DFT results

According to HSE06, AlB$_{3}$PSb$_{3}$ (Pm, monoclinic) has a calculated energy band gap of 0.00 eV. At the HSE12 level, LaLuNi$_{2}$Sn (Cmmm, orthorhombic) shows a calculated energy band gap of 0.00 eV.